Computed values

Compound; Space group; System; Method; Result
CaP3 (calcium triphosphide); No. 12; lattice parameters set to BaP3 values; HSE06; "mean nearest-neighbour distance 2.451 Å; average distance from the Ca site to its 10 nearest neighbors 3.401 Å"
orthorhombic ZnSiN2; Pna21; +1.8% shear strain between [001] and [100]; r2SCAN; "mean nearest-neighbour distance 1.812 Å; shortest N nearest-neighbour distance 1.733 Å; distance from N to its farthest first-shell neighbor 1.752 Å"
Ti3Si4C7; No. 160; (10-10) in-plane biaxial strain of +2%, no out-of-plane cell relaxation; r2SCAN; "mean nearest-neighbour distance 1.949 Å; shortest Ti nearest-neighbour distance 1.996 Å; distance from Ti to its farthest first-shell neighbor 2.128 Å"
B2 cobalt monoaluminide; No. 221; applied [110]–[001] shear of +1.2%; r2SCAN; "mean nearest-neighbour distance 2.431 Å; shortest Al nearest-neighbour distance 2.431 Å; distance from Al to its farthest first-shell neighbor 2.459 Å"